According to r2SCAN, HfGeAs (P4/nmm) has a volume of 18.4 Å³/atom.